crystal, space group, theory, result
Si₃Sn, Fm3̄m, r2SCAN-L, electronic DOS in a window of about ±0.2 eV centered on the Fermi energy 0.550 states/eV per atom; mean Fermi velocity ⟨v_F⟩ 12.36 10⁵ m/s
LiClF6, R-3, PET-MAD-S 1.6+D3(BJ) (machine-learned potential), wavenumber of the lowest-lying optical phonon at the Brillouin zone centre (negative if imaginary) -105.4 cm-1